Computed values

[DFT-PBEsol] Zr10MoW (P-1, No. 2): longitudinal speed of sound in a polycrystal = 4.449 km/s, transverse speed of sound in a polycrystal = 2.231 km/s, elastic Debye temperature = 270.6 K